With ωB97M-V//ωB97X-D3(BJ), we obtain for the gas-phase dissociation InCl2(NEt2)⁺ → InCl(NEt2) + Cl⁺ (remark: not checked against measurements; the ion is at best metastable) a dissociation energy at 0 K of 8.96 eV.
Calculations on the reaction [CH2O3S]H* + RuO4 → [CH2O3S]ORuO2(OH)* at a full inhibitor layer of methanesulfonic acid (bound by MeSO3H + OH* → CH3SO3* + H2O; 3.4 per nm²), less one molecule per cell, on amorphous SiO2 with 4.1 OH/nm² (surface cell area 1.45 nm²) with r2SCAN+rVV10 (remark: an unconfirmed saddle; one patch of a glass that a learned potential made; the slab has a lower form) yield a H–O distance of the forming or breaking bond in the activated complex of 1.07 Å, a C–O distance of the forming or breaking bond in the activated complex of 2.14 Å and a C–H distance of the forming or breaking bond in the activated complex of 1.60 Å.
Calculations on N_{O} in IGZO [P2/m, no. 10] (Ga and Zn ordered in rows, charge +1, spin 1, on the O site with 2 Ga and 2 Zn at a mean 1.99 Å, about Cs symmetry, nucleus: In with 6 O at 2.14 to 2.21 Å, 4.59 Å from the atom with the most spin, mean of 2 alike) with PBEsol on HSE06 geometries (remark: this charge is never the stable one) yield an indium-115 quadrupole coupling constant eQV_zz/h of 139 MHz and an atomic spin population (Voronoi partitioning) of 0.001 electrons.
Calculations on BH2Cl(ads) on Rh(111) with rev-vdW-DF2 (remark: some starts fell apart, so it may be short-lived) yield a shortest B–Rh bond length between adsorbate and surface of 2.11 Å, a shortest H–Rh bond length between adsorbate and surface of 1.70 Å, a shortest Cl–Rh bond length between adsorbate and surface of 2.63 Å, a B-H bond length of the adsorbed species of 1.40 Å and a B-Cl bond length of the adsorbed species of 1.83 Å.
Calculations on the reaction CHC(C)O* → CC(C)O* + H* on Ru(10-15) with rev-vdW-DF2 (remark: this method missed its lab check) yield a barrier height from the adsorbed reactant to the transition state of 0.68 eV.
Calculations on a C atom (bonded to 3 H and Si; one of 4 alike) of intact adsorbed SiMe4 on bare, unpassivated (110) RuAl (adsorption density 1.00 nm⁻²) with r2SCAN ΔSCF on r2SCAN+rVV10 geometries (remark: not checked against measurements; the hole is probably overscreened in this small cell; a charge-transfer final state, so the main line may lie higher) yield a core-level C 1s binding-energy shift (relative to C bonded to 3 H and Si in gaseous SiMe4, after adding the adsorbate-free surface's work function) of -0.08 eV and a final-state (screening) part of the C 1s shift (relative to C bonded to 3 H and Si in gaseous SiMe4, after adding the adsorbate-free surface's work function) of -0.98 eV.
With rev-vdW-DF2, we obtain for formation of cyclo[C(CC)CCH(O)CHCHCH]* and H* from cyclo[C(CC)CHCH(O)CHCHCH]* on the Mo(111) facet a carbon-hydrogen distance in the activated complex (bond being broken) of 1.71 Å, a modulus of the imaginary harmonic frequency of the transition structure on a rigid slab of 815 cm^-1, a net adsorbate charge at the transition state from Bader analysis of -2.81 e and a zero-point energy correction to the forward activation energy of -0.12 eV.
With HSE06-D3(BJ)//r2SCAN+rVV10, we obtain for the reaction C4H12NOSi* + H2 → C4H13NOSi + H* at a full inhibitor layer of bis(dimethylamino)dimethylsilane (bound by SiMe2(NMe2)2 + H* → SiC4H12N* + C2H7N; 2.3 per nm²) on hydroxylated ZrO2(-111) in the monoclinic phase, with 4.5 bridging OH/nm² (surface cell area 1.33 nm²) (remark: r2SCAN+rVV10 missed its lab check on layers' densities and losses; other bonds change too) an overall energy change of reaction from isolated reactants to isolated products of 2.87 eV and a reaction energy for desorption of the gaseous product of 1.43 eV.
Calculations on an Ni atom dissolved interstitially in amorphous SiO2 (defect charge +2, energetically preferred site of each cell, arithmetic mean over cells) with DFT (r2SCAN) (remark: this method missed its lab check; a learned potential made the glass) yield a nearest-neighbor distance of Ni of 1.99 Å.
With PBEsol (partly with r2SCAN force constants) + T-matrix and Boltzmann transport, we obtain for Ni_{C} in 4H-silicon carbide (polytype 4H, quasicubic carbon site, 1×10^20 charge-neutral defects per cm³, mean over all directions) (remark: the same calculation in r2SCAN missed its lab check; from a small supercell, whose images affect the defect strongly) a lattice contribution to thermal conductivity at 300 K including boundary scattering with L_b = 20 nm of 21.2 W m⁻¹ K⁻¹, a lattice contribution to thermal conductivity at 300 K including boundary scattering with L_b = 100 nm of 38.6 W m⁻¹ K⁻¹ and a lattice contribution to thermal conductivity at 300 K including boundary scattering with L_b = 1000 nm of 56.9 W m⁻¹ K⁻¹.
With DFT (r2SCAN), we obtain for aluminum nitride [P63mc, no. 186] (WZ, isotropic in-plane tensile strain in (11-20), out-of-plane σ_zz = 0) an ε_⊥ at biaxial strain ε_∥ = 12% of -3.4 %, an ε_⊥ at biaxial strain ε_∥ = 14% of -3.5 %, an ε_⊥ at biaxial strain ε_∥ = 16% of -3.5 %, an ε_⊥ at biaxial strain ε_∥ = 18% of -3.4 % and an ε_⊥ at biaxial strain ε_∥ = 20% of -2.1 %.
Calculations on the Ru/o-Hf0.5Zr0.5O2/Ru stack in short circuit ((111)-oriented Pca2_1 film, (0001)-oriented metal) (6 cation monolayers, chemically ordered, hcp Ru epitaxially strained to the film, sharp interfaces, monodomain, P referenced to Fm-3m fluorite, 1/4 ML O added at the top interface (1 ML = one per outermost cation), P pointing up) with PBEsol on r2SCAN+rVV10 geometries (remark: not checked against measurements; includes any change in the interface's reconstruction) yield an energy of the oxidized interface relative to the stoichiometric one (uncorrected, referenced to O2 at 0 K) of -3.17 eV per O added.
Calculations on the gas-phase reaction Al(Me-amd)I2 → Al(CH3NC(CH3)NCH2)I2 + H (Me-amd: N,N'-dimethylacetamidinate) with r2SCAN-D4//PBE0-D3(BJ) (remark: not checked against measurements) yield an enthalpy of reaction at 298 K of 348.0 kJ mol⁻¹.
With DFT (r2SCAN), we obtain for tetragonal (P42/nmc) Hf0.5Zr0.5O2 with Er on 6.25% of the cation sites and compensating vacancies on 1.56% of the O sites (clamped to the polar phase's (111) plane at 0% biaxial strain, in its own lowest orientation, one quasi-random Hf15Zr15Er2O63 cell) (remark: not checked against measurements) a smallest pseudocubic lattice constant of 5.090 Å, an intermediate-length cell edge in the pseudocubic setting of 5.101 Å and a longest pseudocubic axis of 5.200 Å.
Calculations on an O atom (of a hydroxyl; neighbours Ga at 1.91 Å (which has 4 O), Zn at 2.00 Å (4 O); H at 0.968 Å; 0.97 Å from the defect) at interstitial H (charge +1; as a hydroxyl; nearest metals Ga at 2.4 Å, Zn at 2.5 Å, Ga at 3.2 Å, In at 3.3 Å and In at 3.6 Å) in amorphous indium gallium zinc oxide with an atomic ratio of In:Ga:Zn = 1:1:2 with DFT (r2SCAN) (remark: not checked against measurements; a learned potential made the glass; without the cell's charged background, about 0.2 eV higher per unit of positive charge; with the core hole its sign may differ) yield a ΔE_B(O 1s, initial state) with respect to the pristine-film O average of 1.44 eV and an O 1s binding energy shift in the initial-state approximation, relative to the same atom without the defect of 1.82 eV.
Calculations on C_{i} in platinum [Fm-3m, no. 225] (energetically favored site, carbon surrounded by 4 Pt, supplied by CH4 decomposition giving off H2) with PBEsol on rescaled r2SCAN geometries (remark: the same calculation in r2SCAN missed its lab check on heats of solution; run without spin, though r2SCAN would give the crystal moments) yield a solution energy without ZPE correction of 3.20 eV and a dissolution energy with r2SCAN zero-point correction of 2.67 eV.